{"compound": "CuUP₂", "space_group": "I4/mmm, tetragonal", "method": "GGA-PBEsol", "N(E) within ~0.2 eV of E_F [states/eV per atom]": 1.299, "DOS spin polarization near E_F [%]": 62.13, "maximum site-projected spin moment [μ_B]": 1.333}